Calculated properties

Task: estimate the r²SCAN result for BaPd2Cu3 in P6/mmm.
Answer: lattice constant a 5.424 Å and lattice constant c 4.163 Å

Q: What does HSE06 give for Ca4Cu3NiSi8 in C2/m?
A: The calculated band gap is 0.0 eV.

Q: What does r2SCAN+SOC give for a (11-20)-oriented surface of Ir2Rh7 in P-31m (9.3 Å film)?
A: The density of states within about 0.2 eV of the Fermi level is 1.275 states/eV per atom.

Task: estimate the r²SCAN result for Ag4Al3 in R3.
Answer: lattice constant a 7.594 Å, lattice constant c 6.896 Å, density 7.412 g/cm³, mean distance to the nearest neighbour 2.761 Å and mean distance from Ag to its 12 nearest neighbours 2.862 Å

Task: estimate the r2SCAN+rVV10 result for NaBa2RuO6 in Fm-3m.
Answer: calculated band gap 0.0 eV

Task: estimate the HSE06 result for a (100)-oriented surface of Pd2Au6Al in C2/m (7.0 Å film).
Answer: calculated band gap 0.0 eV

Task: estimate the HSE06 result for the (11-20) surface of MgCd4Te5 in R3m (6.9 Å film).
Answer: electron affinity 3.4 eV

Q: What does DD-r2SCANH give for a neutral N interstitial in Sc3In2Al3N8 in P2/m (32-atom cell) (remark: doubtful)?
A: The calculated widest gap near the Fermi level is 1.236 eV.